DFT results

step NH3* + F* → NH2* + HF* on Mo(321) with a preadsorbed F coverage of 10.8 nm⁻², 1.11 nm² cell
functional: harmonic transition-state theory on rev-vdW-DF2
remark: this method missed its lab check on clean surfaces' barriers; a lower minimum lies just before the saddle
log10(k_f/s⁻¹) at 200 °C, per site at unit coverages: 3.3
log10(k_f/s⁻¹) at 300 °C, per site at unit coverages: 4.9
log10(k_f/s⁻¹) at 400 °C, per site at unit coverages: 6.0

theta-alumina, Al vacancy defect (VAl), on the Al site with 4 O neighbours at a mean 1.77 Å, net spin 2 μB at charge -1 and 1 μB at charge -2, in a metastable form at charge -1
functional: DD-r²SCAN
remark: from an extrapolated curve; such barriers missed their lab check, and real ones can be far lower
classical thermal barrier for hole capture from the 1D configuration-coordinate model, starting charge state -2: 0.26 eV